Task: estimate the LAK result for Ta4WMoRu2 intermetallic in Amm2, orthorhombic (remark: doubtful: it includes the strain energy of another functional's geometry).
Answer: heat of formation -0.39 eV atom⁻¹

Q: What does HSE06 hybrid DFT give for cubic GeTe in Fm-3m (remark: doubtful)?
A: The calculated Eg (direct) is 0.463 eV.

Task: estimate the HSE12s+SOC result for SrCu2Te2 in I4/mmm.
Answer: V/N 25.0 Å^3/atom

Task: estimate the DFT-LDA result for YTlSSe in P-6m2, hexagonal (uniaxially strained by -3.6% along [0001]) (remark: without LO-TO splitting).
Answer: top zone-centre optical mode 282 1/cm

Task: estimate the r²SCAN+D3(BJ)-ATM result for La3O4Br in P4/mmm, tetragonal.
Answer: heat of formation -3.58 eV atom⁻¹

Q: What does DFT (PBEsol) give for Cd2Sn2S3Se in R3m, rhombohedral?
A: The V/N is 22.3 Å^3/atom.

Task: estimate the BEEF-vdW result for TaNb6Pd intermetallic in Pm-3, cubic.
Answer: V/N 18.1 Å^3/atom

Q: What does r2SCAN meta-GGA give for the rubidium lithium tin oxide Rb2Li2SnO4 in C2/m, monoclinic (remark: without LO-TO splitting)?
A: The top zone-centre optical mode is 648 1/cm.

Task: estimate the rVV10 result for LaHF2 in R3m, rhombohedral.
Answer: heat of formation -2.98 eV atom⁻¹

Task: estimate the WC result for the barium cadmium lead sulfide BaCd2Pb3S6 in C2/m, monoclinic.
Answer: calculated Eg (direct) 1.017 eV

Task: estimate the DFT (PBEsol) result for the lanthanum scandium sulfide La3ScS6 in P3m1, trigonal (remark: without LO-TO splitting).
Answer: top zone-centre optical mode 342 1/cm

Task: estimate the HSE06 hybrid DFT result for CaMn3O6 in R3.
Answer: mass density 4.632 g/cm3, average nearest-neighbor distance 1.942 Å, cell parameter a 5.058 Å, unit-cell parameter c 14.61 Å and average distance from the Ca site to its 6 nearest neighbors 2.329 Å

Q: What does r2SCAN meta-GGA give for Tl2SBr3Cl3 in Fmm2?
A: The Γ-point frequency of the computational cell's topmost phonon branch is 320.2 1/cm.

Task: estimate the r2SCAN meta-GGA result for the strontium vanadium bismuth oxide Sr3VBiO8 in R3m, rhombohedral.
Answer: lowest ω_opt(Γ) (< 0 if imaginary) -171.0 1/cm, direction-averaged optical dielectric constant 3.774 and directionally averaged long-wavelength refractive index 1.943

Task: estimate the HSE06 hybrid DFT result for the platinum nickel oxide PtNi3O6 in R3, rhombohedral.
Answer: calculated band gap Eg 1.82 eV

Task: estimate the ωB97X result for the sodium lithium magnesium telluride NaLiMgTe2 in P3m1, trigonal.
Answer: calculated Eg (direct) 7.085 eV

Q: What does r²SCAN+rVV10 give for Nb4Rh4Ga2BiSb in I-4, tetragonal?
A: The hole effective mass (harmonic mean over directions) is 0.444 m_e.

Task: estimate the HSE06+D3(BJ) result for PdO2 (palladium dioxide) in P63mc, hexagonal.
Answer: calculated Eg (direct) 2.915 eV

Q: What does PET-OMat-S (machine-learned potential) give for HfTiNbSn intermetallic in P4mm, tetragonal?
A: The heat of formation is -0.26 eV atom⁻¹.

Task: estimate the HSE06 hybrid DFT result for Ir2P2TeS in P21, monoclinic.
Answer: V/N 16.7 Å^3/atom

Q: What does rMS-RPBEl give for the cobalt nickel tungsten antimonide CoNiW2Sb4 in P-3m1, trigonal?
A: The V/N is 18.3 Å^3/atom.

Task: estimate the LDA+U result for the magnesium mercury lead sulfide MgHg2Pb2S5 in Imm2, orthorhombic.
Answer: calculated band gap Eg 0.69 eV

Task: estimate the HSEsol result for In2PdNi in P4/mmm (+2.25% shear strain between [001] and [100]).
Answer: lowest ω_opt(Γ) (< 0 if imaginary) 58.45 1/cm

Q: What does DFT (PBEsol) give for TiPdNiAu intermetallic in I-4m2, tetragonal?
A: The electrical resistivity at 300 K is 10.7 uOhm cm.